Computed values

Q: What does GGA-PBE give for La2FeAlO6 (P4/mmm, #123) (under 10 GPa) (remark: doubtful)?
A: The magnetic moment is 0.23 μB per atom.

Task: estimate the GGA-PBE result for Sn2Ge2SeTe3 (Cm, #8) (-0.8% axial strain in the [001] direction).
Answer: strain energy per atom 0.192 meV per atom and uniaxial stress (tension positive) -0.256 GPa

Task: estimate the HSE06 hybrid DFT result for Al4SbAs3 (P-43m, #215) (-1.5% axial strain in the [001] direction).
Answer: calculated lowest direct band-gap energy E_dir 1.342 eV

Task: estimate the HSE06@PBE result for hexagonal boron nitride (-3% (0001) biaxial strain, out-of-plane dimension fixed).
Answer: calculated band gap Eg 5.13 eV
Experimentally, unstrained BN (hexagonal, P63/mmc) has a band gap of 5.8 eV (298 K).

Task: estimate the GGA-PBEsol result for MnFePdNi5 (P4/mmm, #123) (under biaxial strain of -0.75% in the (001) plane).
Answer: electronic DOS in a window of about ±0.2 eV centered on the Fermi energy 0.768 states/eV per atom, spin polarization near EF -35.00 %, maximum atom-resolved spin moment 3.226 μB, strain energy per atom 1.095 meV per atom and average in-plane normal stress (+ tensile, − compressive) -1.967 GPa

Q: What does r2SCAN+D3(BJ)-ATM give for ZrSiC2 (P3m1)?
A: The hole eff. mass (directional harmonic avg.) is 1.179 mₑ.

Q: What does PET-MAD-S 1.6 (machine-learned potential) give for Ge5HfN8 (I-4, #82) (remark: doubtful: the cell is unstable against strain in DFT)?
A: The second-order elastic constant C44 is 111.8 GPa and the ν_VRH is 0.332.

Q: What does GGA-PBEsol give for AgCu7O4 (P2/m, #10)?
A: The a is 4.294 Å, the lattice parameter b is 5.730 Å, the unit-cell parameter c is 6.488 Å, the ρ is 6.500 g cm⁻³, the mean distance to the closest neighbouring atom is 1.856 Å and the interaxial angle β in the conventional cell is 99.28 °.

Q: What does r2SCAN meta-GGA give for tungstic oxide (WO3) (Cmcm, #63) (+3.6% axial strain in the [001] direction)?
A: The average electron effective mass is 0.33 mₑ.
As measured, unstrained WO3 (P21/c) has an electron mass of 0.9 m_e (298 K, approximate value).

Task: estimate the r2SCAN meta-GGA result for Cu4In3AlO8 (P2/m, #10) (-0.5% axial strain in the [001] direction) (remark: doubtful).
Answer: hole eff. mass (directional harmonic avg.) 3.250 mₑ

Task: estimate the r2SCAN meta-GGA result for TaW (Cmme, #67) (+1% (100) biaxial strain, out-of-plane dimension fixed).
Answer: electronic DOS in a window of about ±0.2 eV centered on the Fermi energy 0.721 states/eV per atom, average Fermi velocity 5.752 10⁵ m/s, strain energy per atom 5.873 meV per atom and average in-plane normal stress (+ tensile, − compressive) 5.367 GPa

Q: What does PET-MAD-S 1.6 (machine-learned potential) give for Ti9Nb (P-6m2) (+3% uniaxial strain along [0001], other dimensions held)?
A: The strain energy per atom is 8.897 meV per atom and the uniaxial stress (tension positive) is 5.268 GPa.